First-principles data

We ran PBEsol on Si: silicon with 1 As and 1 B added, and 1 Si removed, in charge state +1, structure cd6ed4 and found that its relative energy (starting structure = 0) is -0.37 eV.